First-principles data

According to DD-RSH-CAM, the La_{Sc} defect in monoclinic ScAl7N8 (Cm) (chemically ordered alloy) has a r_min(La–N), charge state q = +2 of 2.20 Å, an off-center displacement of La (charge state +2) of 0.16 Å, a r_min(La–N), charge state q = +1 of 2.22 Å and an off-center displacement of La (charge state +1) of 0.17 Å.
According to DD-RSH-CAM, the La_{Al} defect in monoclinic InAl7N8 (Cm) (ordered-alloy cell, site 2a, N coordination number 4, mean interatomic distance to these N atoms 1.91 Å) has a r_min(La–N), charge state q = +2 of 2.23 Å, an off-center displacement of La (charge state +2) of 0.14 Å, a r_min(La–N), charge state q = +1 of 2.28 Å, an off-center displacement of La (charge state +1) of 0.11 Å, a r_min(La–N), charge state q = 0 of 2.27 Å and an off-center displacement of La (charge state 0) of 0.05 Å.
At the HSE06 level, La on In's site in wurtzite InN (P63mc) shows a r_min(La–N), charge state q = 0 of 2.33 Å and an off-center displacement of La (charge state 0) of 0.03 Å.
According to HSE06, the La_{Ga} defect in monoclinic GaAl7N8 (Cm) (chemically ordered alloy) has a r_min(La–N), charge state q = +1 of 2.24 Å, an off-center displacement of La (charge state +1) of 0.18 Å, a r_min(La–N), charge state q = 0 of 2.25 Å and an off-center displacement of La (charge state 0) of 0.01 Å.